First-principles data

crystal & functional & remark & result \\
\hline
lone Co adatom on a coherently strained 2 ML Co overlayer on Cu(111) & transition-state theory on RPBE with PBEsol's prefactor & not checked against measurements; the added element's arrangement is assumed; only a scale, as the barrier is under 3 kT & hop frequency per pathway in the easiest direction at 250 °C 3.2e+11 s⁻¹; hop frequency per pathway in the easiest direction at 400 °C 5.3e+11 s⁻¹ \\
single Mo adatom on one pseudomorphic layer of Au grown on Ru(0001) & transition-state theory on PBEsol with r2SCAN+rVV10's prefactor & not checked against measurements; the added element's arrangement is assumed; only a scale, as the barrier is under 3 kT & hop frequency per pathway in the easiest direction at 25 °C 2.7e+11 s⁻¹; hop frequency per pathway in the easiest direction at 100 °C 3.7e+11 s⁻¹; hop frequency per pathway in the easiest direction at 250 °C 5.3e+11 s⁻¹; hop frequency per pathway in the easiest direction at 400 °C 6.4e+11 s⁻¹ \\